With GGA-PBEsol, we obtain for interstitial oxygen at the coincidence boundary between NiAl(110) and the Si-terminated (111) surface of 3C-SiC (one solute atom per 1.16 nm², matched at 10:14 surface cells, rotated by 10.9°, SiC strained by 1.4% and -0.6%) (remark: the same calculation in r2SCAN missed its lab check; an idealized interface, with no sites tried inside the SiC; includes a transfer of charge that parted faces wouldn't have) a solute-induced change in the work of separation per solute atom in the Rice-Wang model, solute on the SiC side after fracture (negative = embrittling) of -0.51 eV.